## a single Fe adatom on diamond(111), with one H on each top C atom
r2SCAN+rVV10 results
minimum adatom–H distance at the TS of the lowest-barrier hop: 2.26 angstrom
adatom height at the transition state of the easiest hop, relative to the clean surface's outermost atom: 2.04 angstrom
Bader charge at the transition state of the lowest-barrier hop: 0.03 e
abs(ms) of the adatom from Hirshfeld partitioning, saddle point of the lowest-barrier hop: 3.90 μB